Simulation summary

pair of neutral Ba and Ta atoms in vacuum, lowest electronic state found, unrestricted calculation / scalar-relativistic r2SCAN / expectation value of S² (2.6 Å apart) 8.85
the aqueous conversion of [Hf(OH)2(H2O)6]²⁺ (dodecahedral, singlet) to [Hf(OH)2(H2O)4]²⁺ (octahedral, singlet), balanced by liquid water / LC-ωPBE-D3(BJ)/SMD//B3LYP-D4 with no outer waters (remark: not checked against measurements) / standard Gibbs energy change at 25 °C -21.2 kJ/mol
polar o-phase of HfO2 (space group Pca2_1) doped with Ta at 12.5% of cation sites and charge-balanced by vacancies on 3.12% of cation sites, fully relaxed Hf27Ta4O64 supercell, one special quasi-random structure / hybrid DFT (HSE06) (remark: not checked against measurements) / calculated band gap (counting any defect levels) 5.2 eV
trigonal Al3Pd2 (space group P-3m1), N_{i} defect / DFT (r2SCAN) (remark: a host atom left its site as it relaxed) / relaxation volume (180-site supercell) 2.1 Å³ / distance from the defect atom to the nearest Al atom 1.86 Å / Bader charge of the N defect atom -2.49 e
gaseous TaClBr2⁺, cation of: dibromochlorotantalum / ωB97M-V//ωB97X-D3(BJ) / ground-state spin multiplicity 2
NiSi(010) (clean surface, Pnma indexing, b = shortest axis), surface Si atom (bonded to 4 Ni and Si, and to Zn of the adsorbate; 0.1 Å above the adsorbate-free surface's top heavy atom; one of 2 alike) beside intact adsorbed ZnMe2, adsorbate coverage of 0.89 per nm² / RPBE ΔSCF on r2SCAN+rVV10 geometries (remark: its lab check passed, but had no case like this; the thin slab distorts; the surface is metastable, as it has a lower form; at best metastable, as a reacted form is lower) / core-level Si 2p3/2 binding energy (from the Fermi level, calibrated to one measured line) 99.07 eV / core-level Si 2p3/2 binding-energy shift (relative to the substrate's own line) -0.60 eV
In-Ga-Zn oxide (amorphous, 2:1:2 metal atomic ratio), In atom (bonded to 6 O; 3.78 Å from the defect) at interstitial H (charge -1; as H on metal; nearest metals Zn at 1.6 Å, In at 2.0 Å, Zn at 2.8 Å, Zn at 3.5 Å and Zn at 3.6 Å) / LAK on r2SCAN geometries (remark: such values missed their lab check, which had only other elements; a learned potential made the glass; usually not the lowest form at this charge) / quadrupole coupling C_Q of ¹¹⁵In -263 MHz
o-HfO2 (space group Pca21), calcium interstitial migration, path: the lowest for long-range travel along one line, charge +2 / hybrid DFT (HSE06) (remark: depends on the cell's size; a rival form or path lies close; not checked against measurements) / lowest principal value of the saddle's elastic dipole less the ground state's orientation average (positive if it expands the crystal) -10.3 eV / middle principal value of the saddle's elastic dipole less the ground state's orientation average (positive if it expands the crystal) 5.1 eV / highest principal value of the saddle's elastic dipole less the ground state's orientation average (positive if it expands the crystal) 29.4 eV
tetragonal Be12Nb (space group I4/mmm), after r2SCAN structural relaxation / r2SCAN + SOC / ballistic conductance per area (across the (001) plane) 0.593 ×10¹⁵ S/m² / ballistic conductance per area (across the (100) plane) 0.388 ×10¹⁵ S/m² / ballistic conductance per area (across the (110) plane) 0.410 ×10¹⁵ S/m² / ballistic conductance per area (across the (101) plane) 0.549 ×10¹⁵ S/m² / ballistic conductance per area (across the (111) plane) 0.522 ×10¹⁵ S/m²
the gas-phase reaction CoCl2(PMe3) → CoCl2 + PMe3 / ωB97M-V//PBE0-D3(BJ) (remark: this method missed its lab check; a ground state's spin is unsure) / bond dissociation enthalpy at 298 K 118.0 kJ/mol / Gibbs energy of reaction at 298 K and 1 bar 80 kJ/mol / Gibbs energy of reaction at 500 K and 1 bar 52 kJ/mol / Gibbs energy of reaction at 700 K and 1 bar 24 kJ/mol
amorphous InGaZnO4 surface bearing 6.9 OH groups per nm², reaction O-H* + O-HfCl3* → (O)2HfCl2* + HCl (later ligand exchange; following O-H* + HfCl4 → O-HfCl3* + HCl; the grafted Hf is bonded to one O and one OH of the surface), surface cell area 1.16 nm² / HSE06-D3(BJ)//r2SCAN+rVV10 (remark: not checked against measurements; one patch of a glass that a learned potential made) / reaction energy (to the separated products) 1.56 eV / reaction energy (to the separated products, at the best site found) 1.46 eV
the gas-phase dissociative electron attachment e⁻ + Zr(OtBu) → Zr + OtBu⁻ / ωB97M-V//ωB97X-D3(BJ) (remark: not checked against measurements; an atom's spin-orbit lowering may be too small) / thermochemical threshold energy at 0 K 3.11 eV
α-cristobalite SiO2(101) surface with a single-silanol density of 4.9 nm⁻², reaction O-H* + SiMe3(OMe) → O-SiMe3* + MeOH (first ligand exchange), surface cell area 1.63 nm² / r2SCAN+rVV10 / H-O distance at the transition state (a bond that the reaction forms) 1.00 Å / Si-O distance at the transition state (a bond that the reaction forms) 2.15 Å / O-H distance at the transition state (a bond that the reaction breaks) 1.68 Å / Si-O distance at the transition state (a bond that the reaction breaks) 1.83 Å / lower bound on the transition state's imaginary frequency 163 cm-1
cubic Al (space group Fm-3m), Sb solute atom at an Al lattice site, coherent TB on (111), / r2SCAN (VASP) / Bader charge of Sb (on the site nearest the fault plane) -1.5 e / shortest Sb-Al distance (on the site nearest the fault plane) 2.901 Å / displacement of Sb off its site (on the site nearest the fault plane) 0.00 Å / Bader charge of Sb (far from the fault) -1.5 e / shortest Sb-Al distance (far from the fault) 2.902 Å / displacement of Sb off its site (far from the fault) 0.00 Å
gaseous ZnMe(OSiMe3) / PBE0-D3(BJ) / dipole moment 1.54 D / HOMO energy -7.54 eV / calculated HOMO-LUMO gap 6.95 eV / zero-point energy 395.3 kJ/mol / standard entropy at 298 K 477 J/(mol K) / harmonic wavenumber of the strongest infrared band 1026 cm-1
Si, Sn_{Si}–v_{Si} center, spin-polarized, total moment 2 μB at charge state 0 and 1 μB at charge state -1 / HISS (remark: it has rearranged away from the named sites; the spin is unsure) / mass-weighted displacement ΔQ between the charge states (0/-1) 4.35 amu^½ Å / largest displacement of an atom between the charge states (0/-1) 0.38 Å
SiF2⁻ + SH channel of dissociative attachment to SiF2(SH) in the gas phase / ωB97M-V//ωB97X-D3(BJ) (remark: not checked against measurements) / thermochemical threshold energy at 0 K 1.40 eV
ZnTe, Sb_{Zn} defect, growth conditions chosen to minimise the dopant's formation energy, chemical potentials of 0 eV (Sb) and -0.85 eV (Zn) referenced to the elements / r2SCAN+rVV10 with HSE06 band edges (remark: the defect may not keep this charge in a larger cell; an unsure finite-size correction; not checked against measurements) / formation energy with Fermi level at valence band top (charge +3) 1.08 eV
zinc-blende BP (space group F-43m), Cr on B's site, neutral, 3 unpaired electrons, 1e20 defects/cm³ / HSE06 (partly with r2SCAN force constants) + T-matrix and Boltzmann transport (remark: the same calculation in r2SCAN missed its lab check; leaves out scattering by the defect's spin or reorientation; rough, as its electronic state depends on the k-points; rough, as an atom is too loosely held to be harmonic) / mean phonon-defect scattering rate (1.5 THz) 44 ns⁻¹ / mean phonon-defect scattering rate (2 THz) 22 ns⁻¹ / mean phonon-defect scattering rate (3 THz) 19 ns⁻¹ / mean phonon-defect scattering rate (4 THz) 130 ns⁻¹ / mean phonon-defect scattering rate (6 THz) 190 ns⁻¹ / mean phonon-defect scattering rate (8 THz) 180 ns⁻¹
Ge, C_{Ge}–Sb_{Ge} center, at the measured lattice, charge +1, atom: C with 3 Ge at 2.10 Å and 1 Sb at 2.27 Å, part of the defect / PBEsol ΔSCF on r2SCAN geometries (remark: such values missed their lab check; one k-point can split like atoms by about 0.3 eV; less sure, as charge may have moved towards the hole) / core-level C 1s binding-energy shift (relative to C on Ge's site at charge 0) 0.32 eV
non-polar orthorhombic (Pbcn) HfO2 with Fe on 12.5% of the cation sites and compensating vacancies on 3.12% of the O sites, stress-free, one quasi-random Hf28Fe4O62 cell / DFT (r2SCAN) (remark: not checked against measurements) / calculated band gap (counting any defect levels) 1.9 eV
clean AlN(10-10) surface, ordered monolayer of the thiol C12H26S (R-SH → RS* + H*, R = dodecyl, H* on a surface anion) / r2SCAN+rVV10 on rev-vdW-DF2 geometries (remark: this kind of calculation missed its lab check) / packing density with the lowest energy per molecule (out of 2.59, 3.24 and 4.32) 2.59 molecules/nm²
the reaction CCHCHCCCHO* + O* → CCHCHCCCO* + OH* on Ir(211) / harmonic transition-state theory on r2SCAN+rVV10//rev-vdW-DF2 (remark: the same calculation in rev-vdW-DF2 missed its lab check on barriers) / log10 of the forward rate constant in s⁻¹ (200 °C, per site at unit coverages) -4.4 / log10 of the forward rate constant in s⁻¹ (300 °C, per site at unit coverages) -1.3 / log10 of the forward rate constant in s⁻¹ (400 °C, per site at unit coverages) 0.8 / log10 of the backward rate constant in s⁻¹ (300 °C, per site at unit coverages) -1.2
gas-phase reaction SnH3(NEt2) → SnH4 + EtN=CHMe / r2SCAN-D4//PBE0-D3(BJ) (remark: not checked against measurements) / activation enthalpy at 298 K (one step) 226.5 kJ/mol
adsorbed OH on bare Rh(111), adsorbed without dissociation, 1.01/nm² / vdW-DF2 / shortest bond from adsorbate O to surface Rh 2.20 Å
pair of neutral Na and Ag atoms in vacuum, lowest electronic state found, unrestricted calculation / scalar-relativistic r2SCAN / expectation value of S² (1.1 Å apart) 0.70 / expectation value of S² (1.2 Å apart) 0.33 / expectation value of S² (1.3 Å apart) 0.00 / expectation value of S² (1.4 Å apart) 0.00 / expectation value of S² (1.5 Å apart) 0.00 / expectation value of S² (1.6 Å apart) 0.00
ligand-exchange equilibrium [WOF4(H2O)] + HF ⇌ [WF5(OH)] + H2O in water / ωB97M-V/C-PCM//B3LYP-D4 with no outer waters (remark: not checked against measurements, and ωB97M-V/SMD's mean absolute error on binding constants is 8.1 log units) / log10 of the equilibrium constant at 25 °C -9.5
gaseous MoO2H⁻, triplet, anion of: hydridodioxomolybdenum / ωB97X-D3(BJ) / zero-point energy 0.286 eV
CCH2CH2CH(O)CHC* + O* -> CCH2CHCH(O)CHC* + OH* on Ru (0001) / harmonic transition-state theory on rev-vdW-DF2 (remark: this method missed its lab check on barriers) / log10 of the forward rate constant in s⁻¹ (200 °C, per site at unit coverages) -8.3 / log10 of the forward rate constant in s⁻¹ (300 °C, per site at unit coverages) -4.5 / log10 of the forward rate constant in s⁻¹ (400 °C, per site at unit coverages) -1.8 / log10 of the backward rate constant in s⁻¹ (300 °C, per site at unit coverages) 4.0
one Cu atom on substrate-free monolayer 1H-MoSe2 with a Mo-centred vacancy complex that includes all six Se neighbours, three from each face, relaxed adsorption geometry / r2SCAN+rVV10 (remark: the spin state depends on the k-mesh) / Hirshfeld moment of Cu 0.01 μB / net spin moment 1 μB
V adatom on free-standing graphene with a divacancy having 4 edge C atoms substituted by N / HSE06+rVV10 on r2SCAN+rVV10 geometries (remark: the same calculation in r2SCAN+rVV10 missed its lab check) / binding energy (at its deepest site, against the free atom, positive if bound) 7.71 eV / energy relative to the free atom (at the transition state for passing through) -7.68 eV / energy relative to an adatom on the pristine sheet (at its deepest site) -6.96 eV / energy relative to an adatom on the pristine sheet (at the transition state for passing through) -6.92 eV
gas-phase dissociation SiH3(vinyl) → SiH2(vinyl) + H / B2GP-PLYP-D3(BJ)//ωB97X-D3(BJ) (remark: not checked against measurements) / bond dissociation energy at 0 K 3.76 eV